DD-RSH-CAM gives the point defect H_O in alpha-Al2O3 a shortest H–Al separation, defect charge +1 of 1.92 angstrom, a displacement of H from the lattice site in charge state +1 of 0.13 angstrom, a shortest H–Al separation, defect charge 0 of 1.64 angstrom, a displacement of H from the lattice site in charge state 0 of 0.42 angstrom, a shortest H–Al separation, defect charge -1 of 1.61 angstrom and a displacement of H from the lattice site in charge state -1 of 1.79 angstrom.
HSE06 hybrid DFT predicts that the point defect H_As in ordered In0.75Al0.25As (space group P-43m, No. 215) (ordered alloy) has a shortest H–Al separation, defect charge +2 of 1.65 angstrom, a displacement of H from the lattice site in charge state +2 of 0.77 angstrom, a shortest H–Al separation, defect charge 0 of 1.61 angstrom and a displacement of H from the lattice site in charge state 0 of 1.10 angstrom.
DD-RSH-CAM predicts that H on N's site in ScAl7N8 (space group Cm) (an ordered alloy, on the 4b site with 3 Al + 1 Sc neighbours at a mean 1.91 Å) has a shortest H–Al separation, defect charge -1 of 1.73 angstrom, a displacement of H from the lattice site in charge state -1 of 1.31 angstrom, a shortest H–Al separation, defect charge -2 of 1.76 angstrom and a displacement of H from the lattice site in charge state -2 of 1.30 angstrom.